Simulation summary

r2SCAN meta-GGA run on C15 ZrFe2 finished: cell parameter a = 7.091 Å [observed: a = 7.04 Å (MgCu2 type (C15))]
vdW-DF-C09 run on MgLaYAg in P4mm, (110) face, 7.9 Å thin film finished: calculated band-gap energy = 0.00 eV
MS1 run on Ca2Ag5Zn5 in Pmmm, neutral antisite Ca on the Ag sublattice (Ca_Ag) (next to 5 Ag, 3 Ca and 4 Zn), supercell of 24 atoms finished: N(E) within ~0.4 eV of E_F = 0.403 states/eV per atom
HSE06 hybrid DFT run on Zr2Ti3C5 in R-3m, neutral O interstitial, 40-atom cell, from the pure elements (remark: doubtful: it includes the strain energy of another functional's geometry) finished: defect formation enthalpy ΔH_f = 1.08 eV